Calculated properties

| crystal | symmetry | method | result |
|---|---|---|---|
| cubic Cs2AgScCl6 | Fm-3m, no. 225 | r2SCAN+rVV10 | density-of-states mass of conduction electrons 24 m_e; 300 K effective density of conduction-band states NC 2.9e+21 cm⁻³; energy difference between the first and second conduction bands 0.00 eV; mh 1.2 m_e; hole density-of-states effective mass 9.0 m_e; Nv at 300 K 6.8e+20 cm⁻³ |
| rhombohedral SrMg2Zn2Sn2 | R-3m, no. 166 | DFT-r2SCAN | imaginary dielectric function ε2 (interband only) at 0.5 eV 1.6; imaginary dielectric function ε2 (interband only) at 0.75 eV 10; imaginary dielectric function ε2 (interband only) at 1 eV 31; imaginary dielectric function ε2 (interband only) at 1.25 eV 32; imaginary dielectric function ε2 (interband only) at 1.5 eV 32; imaginary dielectric function ε2 (interband only) at 2 eV 27 |